Calculated properties

We ran r²SCAN-D4//ωB97X-D3(BJ) on the product complex of the gas-phase protolysis Ru(EtCp)(dmpd) + HI → Ru(EtCp)I + Hdmpd (singlet; Hdmpd: 2,4-dimethyl-1,3-pentadiene, dmpd: 2,4-dimethylpentadienyl) (remark: not checked against measurements) and found that its enthalpy minus the summed enthalpies of the isolated reactants, all at 298 K is -96.3 kJ/mol.

We ran r²SCAN+rVV10 on the etch step *PtF3 + *F → PtF4(g) (the Pt is an adatom, and takes F from the terrace) on Pt(111) with 8.4 F/nm² on the terrace (surface unit cell of 1.07 nm²) and found that its interatomic Pt-F distance in the activated complex (bond made by the reaction) is 2.44 Å and its ω_imag at the TS, lower bound on its absolute value is 116 cm^-1.

When MoHOCl3* + H* → MoOCl3* + H2* on Mo(110) is calculated with optB88-vdW//rev-vdW-DF2 (remark: the same calculation in rev-vdW-DF2 missed its lab check; only an estimate, as no saddle converged), the activation energy relative to the separately adsorbed reactants is 0.93 eV.

When the second transition state in the aqueous cleavage of the As-O bond of As(OH)2-OAs(OH)2 (a cluster model of the native oxide of a III-V compound of As) by OH⁻ (3 further explicit waters, etchant at 1 mol/L, associative path; at this point: As-O breaks) is calculated with ωB97M-V/SMD//B3LYP-D4, the As-O Wiberg bond order (bond to the leaving group) is 0.06, the IAO net charge q(As) of the central atom is 1.36 e and the charge of the departing O atom in the intrinsic atomic orbital basis is -1.15 e.

When a free-standing (001) film of 6 cation layers cut from tetragonal (P42/nmc) HfO2 (indexed on a 3.6 × 3.6 × 5.2 Å cell, with 1 × (O added as a peroxide) on each face per 25 Å² cell) is calculated with one-shot HSE06 on r²SCAN+rVV10 orbitals and geometries (remark: not checked against measurements), the parent-crystal ΔE vs. bulk monoclinic (P21/c) is 155.5 meV per cation.

When the reaction MoF* + H* → Mo* + HF* on Si-terminated hexagonal MoSi2(10-11) is calculated with r²SCAN+rVV10//rev-vdW-DF2 (remark: the same calculation in rev-vdW-DF2 missed its lab check; the saddle is only one stage's, and another may be higher; DFT didn't follow the whole path), the activation energy relative to the separately adsorbed reactants is 2.51 eV.

When the reaction O-[C3H9Si]* + MoF6 → O-MoF5* + [C3H9Si]F at a full inhibitor layer of (dimethylamino)trimethylsilane (bound by SiMe3(NMe2) + H* → SiC3H9* + C2H7N; 2.7 per nm²) on a-Al2O3 slab with 7.2 surface OH per nm² (surface cell area 1.11 nm², p = 10 Pa) is calculated with transition-state theory on rev-vdW-DF2//r²SCAN+rVV10 (remark: not checked against measurements; one patch of a glass that a learned potential made; the slab has a lower form; with estimated vibrations), the base-10 logarithm of the per-site net rate in s⁻¹ at 250 °C, assuming no competing reactions is -9.2, the base-10 logarithm of the per-site net rate in s⁻¹ at 400 °C, assuming no competing reactions is -7.5 and the base-10 logarithm of the per-site net rate in s⁻¹ at 550 °C, assuming no competing reactions is -6.3.

We ran DD-r²SCAN on a vacancy of Cu in Cu2O (Pn-3m) (in its lowest form at each charge) (remark: not checked against measurements) and found that its lowest principal value of the elastic dipole tensor for q = -1, E_F = E_VBM (positive = expansive) is -6.9 eV, its elastic dipole P_mid (intermediate eigenvalue, positive for outward expansion of the crystal), charge -1, E_F = VBM is -6.9 eV and its largest elastic dipole eigenvalue at charge -1, Fermi energy at the valence-band maximum (positive if the lattice expands) is -6.6 eV.

When the aqueous cleavage of the Si-Si bond of SiH2-SiH2 in the ring SiH2(SiH2)4 (a cluster model of amorphous silicon) by F⁻ (microsolvated by 3 extra waters, 1 mol/L etchant, associative route) is calculated with DLPNO-CCSD(T)/CBS//B3LYP-D4 plus ωB97M-V/SMD solvation (remark: this method missed its lab check), the Gibbs free energy of the reactant complex relative to the separated reactants at 25 °C is 21.5 kJ/mol, the ΔG_TS1 relative to the sum of the isolated reactants (Si–F bond making, T = 25 °C) is 63.8 kJ/mol, the relative Gibbs energy of intermediate 1 (adduct, 25 °C, separated reactants = 0) is 55.5 kJ/mol, the relative Gibbs energy ΔG of INT2 (bond cleaved, incoming group bound to the central atom, 25 °C, separated reactants as zero) is 81.8 kJ/mol, the Gibbs energy at 25 °C of the third reaction intermediate (bond broken, new group bonded to the center) minus that of the separated reactants is 81.4 kJ/mol and the ΔG‡ of TS4 (H transfer) measured from the separated reactants at 25 °C is 95.4 kJ/mol.

When the reaction Si-CH3 + NH3 → Si-NH2 + CH4 of one molecule with one Si-CH3 bond in amorphous hydrogenated silicon carbide (a-SiC:H) containing 42 at.% hydrogen (Si40C44H60 model) (lowest among the bonds of this kind examined) is calculated with rev-vdW-DF2 on r²SCAN+rVV10 geometries (remark: barely checked against measurements; the glass is a bond-switching model; probably about 0.2 eV too low, to judge by coupled cluster on molecules), the transition-state energy relative to the gas-phase molecule and pristine glass is 1.76 eV.

When dissociation of adsorbed O2 into 2 adsorbed O atoms on Co/Si-terminated CoSi2(110) is calculated with rev-vdW-DF2 (remark: this method missed its lab check; it probably has a faster way to split), the activation energy (E_a) relative to the adsorbed reactant state is 0.03 eV and the transition-state energy relative to the gas-phase reactant is -3.04 eV.

We ran r²SCAN on HSE06 geometries on boron substituting for aluminum in AlN (charge +1, spin 1/2, about Cs symmetry, nucleus: Al with 4 N at 1.86 to 1.88 Å, 1.88 Å from the atom with the most spin, mean of 2 alike) (remark: the isotropic part lacks core polarization) and found that its isotropic component of the aluminum-27 hyperfine interaction is -28.9 MHz and its ²⁷Al dipolar hyperfine coupling b (A_∥ = a_iso + 2b) is 0.94 MHz.

When an In atom (bonded to 5 O at 2.07 to 2.22 Å) in reduced-density amorphous InGaZnO4 (ρ = 5.53 g cm⁻³) (sample 3, generated by quenching, no defect introduced) is calculated with LAK on r²SCAN geometries (remark: such values missed their lab check, which had only other elements; a learned potential made the glass), the C_Q(¹¹⁵In) is -118 MHz.

We ran r²SCAN on HSE06 geometries on silicon substituting for nitrogen in GaN (charge 0, spin 1/2, about C1 symmetry, nucleus: Ga with 3 N at 1.91 to 1.93 Å and 1 Si at 2.31 Å, 2.31 Å from the atom with the most spin) and found that its nuclear quadrupole coupling constant (NQCC) of gallium-69 is 27.8 MHz and its N↑ − N↓ in the atom's Voronoi cell is 0.145 electrons.

When an isolated pair of neutral H and Sr atoms (lowest electronic state found) is calculated with scalar-relativistic r²SCAN, the HOMO energy at 0.05 Å is -3.31 eV, the HOMO energy at 0.07 Å is -3.34 eV, the HOMO energy at 0.1 Å is -3.84 eV, the HOMO energy at 0.125 Å is -3.85 eV, the HOMO energy at 0.15 Å is -3.88 eV and the HOMO energy at 0.2 Å is -3.82 eV.

We ran HSE06 on r²SCAN+rVV10 geometries on polar orthorhombic (Pca21) HfO2 with Ce on 6.25% of the cation sites (clamped to the polar phase's (111) plane at +2% biaxial strain, in its own lowest orientation, one quasi-random Hf30Ce2O64 cell) (remark: not checked against measurements) and found that its theoretical band gap E_g (counting any defect levels) is 3.9 eV.